First-principles data

Task: estimate the r²SCAN+rVV10 result for monoclinic K2MgUS4 in P2/m, monoclinic.
Answer: on-site magnetic moment m_U 1.90 μ_B

Q: What does r²SCAN+U+rVV10 give for monoclinic RbCuMnCl5 in C2/c, monoclinic?
A: The on-site magnetic moment m_Cu is -0.53 μ_B and the on-site magnetic moment m_Mn is 4.37 μ_B.

Task: estimate the r²SCAN+rVV10 result for monoclinic K2InPuCl6 in P21/c, monoclinic.
Answer: on-site magnetic moment m_Pu 4.70 μ_B

Task: estimate the DFT-r2SCAN result for orthorhombic CoNi14Ir in Amm2, orthorhombic.
Answer: on-site magnetic moment m_Co 2.03 μ_B and on-site magnetic moment m_Ir 0.68 μ_B

Q: What does r²SCAN+U give for tetragonal RaAc2Mn2O7 in I4/mmm, tetragonal?
A: The on-site magnetic moment m_Mn is 3.56 μ_B.

Task: estimate the DFT-r2SCAN result for NbCoP in Pnma.
Answer: on-site magnetic moment m_Nb 0.05 μ_B and on-site magnetic moment m_Co 0.74 μ_B

Task: estimate the DFT-r2SCAN result for tetragonal MgCo2Al3 in P4/mmm, tetragonal.
Answer: on-site magnetic moment m_Co 0.80 μ_B

Q: What does r²SCAN+U give for rhombohedral BiMgFe2O6 in R3, rhombohedral?
A: The on-site magnetic moment m_Bi is 0.09 μ_B.